Simulation summary

Crystal & Symmetry & Functional & Remark & Energy of mixing ΔE_mix (reference states: Ta3Se and Ta3S, both in space group Pm-3n) [meV per atom] \\
\hline
Ta6SeS & No. 200 & SevenNet-l3i5 (machine-learned potential) & doubtful: the cell and its end members may not have kept one structure & 3.664 \\